DFT results

r2SCAN+rVV10//rev-vdW-DF2 run on CH3C(O)CC(CH3)O adsorbed on Mo(110) precovered with 11.4 O per nm², 1.75 nm² cell (remark: the same calculation in rev-vdW-DF2 missed its lab check on clean surfaces; the layer has a lower arrangement that the search missed; the clean surface's cell may differ in width) finished: change in adsorption energy from the clean surface (positive if weaker) = 1.29 eV